According to r²SCAN, Ga2CuIr4Sc in P4/mmm, #123 has a principal component of the electric field gradient at the scandium site of -0.31 ×10²¹ V/m², a η of the EFG at Sc of 0.00, an absolute value of the nuclear quadrupole coupling constant of scandium of 1.64 MHz, a highest ν_NQR(Sc) of 0.352 MHz, a principal component of the electric field gradient at the copper site of 0.81 ×10²¹ V/m² and a η of the EFG at Cu of 0.00.
According to r²SCAN+U, TlMgNpBr6 in P-31c has a principal component of the electric field gradient at the bromine site of -11.0 ×10²¹ V/m², a η of the EFG at Br of 0.29, an absolute value of the nuclear quadrupole coupling constant of bromine of 81.8 MHz and a highest ν_NQR(Br) of 41.5 MHz.